Computed values

fluorinated m-ZrO₂(1̄11), F areal density 18.0 × 10¹⁴ cm⁻², reaction Zr* + F* + SiCl4(g) → ZrCl* + SiFCl3(g) at a top Zr atom (originally bonded to 6 F; already out on the surface, 6.4 Å from its lattice site), reconstructed surface, 1.33 nm² cell | rev-vdW-DF2//r2SCAN+rVV10 (remark: not checked against measurements; the surface has many rebuilt forms, and lower ones may exist; the surface is metastable, as it has a lower form) | reaction energy of the ligand's uptake -0.22 eV
F/NH-terminated β-Si₃N₄(0001) (6.0 F/nm², 6.0 NH/nm²), reaction Si* + F* + H(Me2amd)(g) → Si(Me2amd)* + HF(g) (Me2amd = N,N'-dimethylacetamidinate) at a top Si atom (originally bonded to 3 N and 1 F), lateral cell area of 1.50 nm² | r2SCAN+rVV10 (remark: not checked against measurements) | reaction energy of the ligand's uptake 1.06 eV
(111) BaF₂ surface, reaction Ba(C2H5)* + F* + C2H6(g) → Ba(C2H5)2* + HF(g) at a top Ba atom (originally bonded to 7 F), lateral cell area of 1.48 nm² | RPBE//r2SCAN+rVV10 (remark: not checked against measurements) | reaction energy of the ligand's uptake 3.51 eV
SnF4(001), reaction SnH* + F* + H2(g) → SnH2* + HF(g) at a top Sn atom (originally bonded to 6 F), 1.65 nm² cell | RPBE//r2SCAN+rVV10 (remark: not checked against measurements; a state may be metastable) | reaction energy of the ligand's uptake 0.12 eV
fivefold site on the (011̄2) surface of GaF₃, reaction Ga(OH)* + F* + H2O(g) → Ga(OH)2* + HF(g) at a top Ga atom (originally bonded to 5 F), lateral cell area of 2.01 nm² | rev-vdW-DF2//r2SCAN+rVV10 (remark: not checked against measurements) | reaction energy of the ligand's uptake -0.06 eV
α-PdCl₂(110) slab, reaction Pd* + PEt3(g) → Pd(PEt3)* at a top Pd atom (originally bonded to 4 Cl), lateral cell area of 1.55 nm² | rev-vdW-DF2//r2SCAN+rVV10 (remark: not checked against measurements) | reaction energy of the ligand's uptake -1.55 eV
bare β-Ga2O3(010), reaction Ga(SCH3)* + CH3SH(g) → Ga(SCH3)2* + H* (on O) at a top Ga atom (originally bonded to 3 O), 1.37 nm² cell | r2SCAN+rVV10 (remark: not checked against measurements; a state may be metastable; the surface is metastable, as it has a lower form) | reaction energy of the ligand's uptake -2.73 eV
MnCl2(10-14), reaction Mn* + Cl* + CH3SH(g) → Mn(SCH3)* + HCl(g) at a top Mn atom (originally bonded to 5 Cl), 1.58 nm² cell | rev-vdW-DF2//r2SCAN+rVV10 (remark: not checked against measurements) | reaction energy of the ligand's uptake 0.28 eV
(101̄4) CoCl₂ surface, reaction Co* + Cl* + H2O(g) → Co(OH)* + HCl(g) at a top Co atom (originally bonded to 5 Cl), lateral cell area of 1.49 nm² | rev-vdW-DF2//r2SCAN+rVV10 (remark: not checked against measurements) | reaction energy of the ligand's uptake 0.43 eV
(011̄2) face of α-AlF₃ after addition of one AlF₃ formula unit, reaction Al(CH3COO)* + F* + CH3COOH(g) → Al(CH3COO)2* + HF(g) at the added Al atom (originally bonded to 5 F), lateral cell area of 1.92 nm² | HSE06-D3(BJ)//r2SCAN+rVV10 (remark: not checked against measurements; a state may be metastable) | reaction energy of the ligand's uptake -0.88 eV
fluorinated rutile SnO₂(110) slab with 9.3 surface F per nm², reaction Sn(C2H5)3* + F* + Zn(C2H5)2(g) → Sn(C2H5)4* + ZnF(C2H5)(g) at a top Sn atom (originally bonded to 5 O and 1 F), lateral cell area of 1.29 nm² | RPBE//r2SCAN+rVV10 (remark: not checked against measurements; a state may be metastable; sensitive to the slab's thickness) | reaction energy of the ligand's uptake 0.83 eV
(011̄2) InF₃ surface, reaction In(dmae)2* + F* + Hdmae(g) → In(dmae)3* + HF(g) (dmae = 2-dimethylaminoethoxide) at a top In atom (originally bonded to 6 F), lateral cell area of 1.17 nm² | RPBE//r2SCAN+rVV10 (remark: not checked against measurements; crowded by its periodic images) | reaction energy of the ligand's uptake 1.29 eV
six-coordinated surface site of ScF₃(100), reaction Sc(HCOO)* + F* + HCOOH(g) → Sc(HCOO)2* + HF(g) at a top Sc atom (originally bonded to 6 F), lateral cell area of 1.62 nm² | ωB97M-V//r2SCAN+rVV10 (remark: not checked against measurements) | reaction energy of the ligand's uptake -0.19 eV
MgO (100) surface, no adsorbates, reaction MgCl2(NMe3)* + NMe3(g) → MgCl2(NMe3)2* at a top Mg atom (originally bonded to 5 O), lateral cell area of 1.41 nm² | HSE06-D3(BJ)//r2SCAN+rVV10 (remark: not checked against measurements; a state may be metastable) | reaction energy of the ligand's uptake -0.29 eV
fluorinated bixbyite In2O3(111), with 3.4 F per nm², reaction In* + F* + Htfac(g) → In(tfac)* + HF(g) (tfac = trifluoroacetylacetonate) at a top In atom (originally bonded to 3 O and 3 F), 1.78 nm² cell | rev-vdW-DF2//r2SCAN+rVV10 (remark: not checked against measurements; a state may be metastable) | reaction energy of the ligand's uptake -0.04 eV
HfF4(100), reaction Hf(OH)* + F* + H2O(g) → Hf(OH)2* + HF(g) at a top Hf atom (originally bonded to 6 F), 1.52 nm² cell | RPBE//r2SCAN+rVV10 (remark: not checked against measurements) | reaction energy of the ligand's uptake 0.37 eV
Y₂O₃ (bixbyite), (111) surface, no adsorbates, reaction Y(SCH3)2* + CH3SH(g) → Y(SCH3)3* + H* (on O) at a top Y atom (originally bonded to 5 O), lateral cell area of 1.94 nm² | rev-vdW-DF2//r2SCAN+rVV10 (remark: not checked against measurements; a state may be metastable) | reaction energy of the ligand's uptake -1.32 eV
(111) CdF₂ surface, reaction Cd* + F* + HBr(g) → CdBr* + HF(g) at a top Cd atom (originally bonded to 7 F), lateral cell area of 1.50 nm² | r2SCAN+rVV10 (remark: not checked against measurements) | reaction energy of the ligand's uptake -1.03 eV
bare CoO(100), reaction Co* + CF3COOH(g) → Co(CF3COO)* + H* (on O) at a top Co atom (originally bonded to 5 O), 1.42 nm² cell | r2SCAN+rVV10 (remark: not checked against measurements) | reaction energy of the ligand's uptake -1.85 eV
clean h-La₂O₃(0001), reaction La* + CH3COOH(g) → La(CH3COO)* + H* (on O) at a top La atom (originally bonded to 6 O), lateral cell area of 1.20 nm² | ωB97M-V//r2SCAN+rVV10 (remark: not checked against measurements) | reaction energy of the ligand's uptake -1.97 eV
amorphous SiO2 with 1.4 free OH per nm², reaction Si(hfac)3* + Hhfac(g) → Si(hfac)4* + H* (on O) at a top Si atom (originally bonded to 4 O), 1.45 nm² cell | r2SCAN+rVV10 (remark: not checked against measurements; a state is an ion pair, not a neutral adsorbed molecule; a state may be metastable; another Si also takes a fifth neighbour, which the equation doesn't show; crowded by its periodic images; one patch of a glass that a learned potential made; the site is in a strained three-membered ring; the surface is metastable, as it has a lower form) | reaction energy of the ligand's uptake 0.10 eV
(110) NiF₂ surface, reaction Ni(py)* + pyridine(g) → Ni(py)2* (py = pyridine) at a top Ni atom (originally bonded to 5 F), lateral cell area of 1.20 nm² | rev-vdW-DF2//r2SCAN+rVV10 (remark: not checked against measurements; a state may be metastable; its electronic state is in doubt) | reaction energy of the ligand's uptake -0.50 eV
δ-ZnCl₂ cut to expose its (100) plane, reaction Zn(OH)* + Cl* + H2O(g) → Zn(OH)2* + HCl(g) at a top Zn atom (originally bonded to 4 Cl), lateral cell area of 1.82 nm² | rev-vdW-DF2//r2SCAN+rVV10 (remark: not checked against measurements; a state may be metastable) | reaction energy of the ligand's uptake 0.45 eV
AlN(0001), with three F for every four top Al atoms, reaction Al* + F* + CH3OH(g) → Al(OCH3)* + HF(g) at a top Al atom (originally bonded to 3 N and 3 F), 1.33 nm² cell | RPBE//r2SCAN+rVV10 (remark: not checked against measurements; the polar slab has an unscreened field) | reaction energy of the ligand's uptake -0.03 eV
(101̄0) LaCl₃ surface, reaction La* + Cl* + HBr(g) → LaBr* + HCl(g) at a top La atom (originally bonded to 8 Cl), lateral cell area of 1.96 nm² | r2SCAN+rVV10 (remark: not checked against measurements) | reaction energy of the ligand's uptake -0.09 eV
(110) CuCl surface, reaction Cu* + NH3(g) → Cu(NH3)* at a top Cu atom (originally bonded to 3 Cl), lateral cell area of 1.60 nm² | ωB97M-V//r2SCAN+rVV10 (remark: not checked against measurements; the whole slab distorted, so it may not be the real surface) | reaction energy of the ligand's uptake -0.84 eV
(110)-oriented rutile GeO₂ with a bare surface, reaction Ge* + Hacac(g) → Ge(acac)* + H* (on O) at a top Ge atom (originally bonded to 5 O), lateral cell area of 1.43 nm² | RPBE//r2SCAN+rVV10 (remark: not checked against measurements; sensitive to the slab's thickness) | reaction energy of the ligand's uptake -0.40 eV
YF₃(010) carrying one additional YF₃ formula unit, reaction Y(hfac)* + F* + Hhfac(g) → Y(hfac)2* + HF(g) at the added Y atom (originally bonded to 6 F), lateral cell area of 1.66 nm² | HSE06-D3(BJ)//r2SCAN+rVV10 (remark: not checked against measurements) | reaction energy of the ligand's uptake -0.06 eV
(110) ZnF₂ surface, reaction Zn(CF3COO)* + F* + CF3COOH(g) → Zn(CF3COO)2* + HF(g) at a top Zn atom (originally bonded to 5 F), lateral cell area of 1.65 nm² | HSE06-D3(BJ)//r2SCAN+rVV10 (remark: not checked against measurements; a state may be metastable) | reaction energy of the ligand's uptake 0.10 eV
Cl-terminated m-HfO₂(1̄11) (9.2 Cl nm⁻²), reaction Hf* + Cl* + H2O(g) → Hf(OH)* + HCl(g) at a top Hf atom (originally bonded to 4 O and 3 Cl), lateral cell area of 1.31 nm² | rev-vdW-DF2//r2SCAN+rVV10 (remark: not checked against measurements; a state may be metastable; includes the strain of a crowded layer; may include a rearrangement of the surface) | reaction energy of the ligand's uptake -1.06 eV
GaN(0001), with three F for every four top Ga atoms, reaction Ga(NMe2)* + F* + Ga(NMe2)3(g) → Ga(NMe2)2* + GaF(NMe2)2(g) at a top Ga atom (originally bonded to 3 N and 3 F), 1.40 nm² cell | r2SCAN+rVV10 (remark: not checked against measurements; a state may be metastable; the polar slab has an unscreened field) | reaction energy of the ligand's uptake -0.38 eV
(111) surface of nickel with one adatom, reaction NiCl2* + pyridine(g) → NiCl2(py)* (py = pyridine) at the added Ni atom (originally bonded to 3 Ni), lateral cell area of 1.30 nm² | RPBE//r2SCAN+rVV10 (remark: not checked against measurements; a state may be metastable) | reaction energy of the ligand's uptake 0.27 eV